First-principles data

## cubic Y2O3 (Ia-3, No. 206), Cl-on-O substitution (ClO), charge -1, spin 1, about C1 symmetry
r2SCAN on HSE06 geometries results
total chlorine spin population: 0.01 electrons
total oxygen spin population: 0.69 electrons
total yttrium spin population: 1.30 electrons

## m-ZrO2, Cl–N complex (ClO–NO), charge +1, spin 1/2, on the O site with 3 Zr at a mean 2.09 Å and the O site with 3 Zr at a mean 2.09 Å, about C1 symmetry
PBEsol on HSE06 geometries results
remark: this charge is never the stable one
total chlorine spin population: 0.00 electrons
total nitrogen spin population: 0.78 electrons
total oxygen spin population: 0.22 electrons
total zirconium spin population: 0.00 electrons